First-principles data

[DFT-LDA] hexagonal Fe6P4Zr (space group P-6m2), neutral antisite Fe on the P sublattice (FeP) (9-fold site), relative to the pure elements, supercell of 33 atoms (remark: doubtful: it includes the strain energy of another functional's geometry): energy of formation = 3.50 eV
[r2SCAN meta-GGA] In5P2Sb3 (space group Cm), neutral P vacancy (site 2 of 2), 40-atom cell, from the pure elements (remark: doubtful): energy of formation = 2.22 eV
[rev-vdW-DF2] cubic ordered Ba0.875Ca0.125 (space group Fm-3m), neutral antisite Ba on the Ca sublattice (BaCa), 32-atom supercell, Ba-rich conditions: energy of formation = -0.11 eV
[r²SCAN+SOC] trigonal Au3CuSn4 (space group P-3m1), neutral Au vacancy (VAu) (site 3 of 4), relative to the pure elements, supercell of 48 atoms (remark: doubtful: it includes the strain energy of another functional's geometry): energy of formation = 0.84 eV
[DFT (PBEsol)] triclinic Bi2Pd2Sr (space group P-1), neutral Sr vacancy (VSr), relative to the pure elements, supercell of 30 atoms: energy of formation = 3.30 eV
[r²SCAN+rVV10] monoclinic ordered PdTe1.5Se0.5 (space group P21), neutral Pd vacancy (VPd) (next to 1 Se and 5 Te), relative to the pure elements, supercell of 24 atoms (remark: doubtful): energy of formation = 0.97 eV
[DFT (PBEsol)] Sc2IrCrO8 (space group Cmmm), neutral O vacancy (next to 1 Cr and 2 Sc), 24-atom cell, from the pure elements (remark: doubtful): energy of formation = 2.08 eV
[DFT (PBEsol)] TiNbW2Al12 (space group Pmmm), neutral W-on-Al antisite (site 1 of 6), 32-atom cell, from the pure elements: energy of formation = 1.13 eV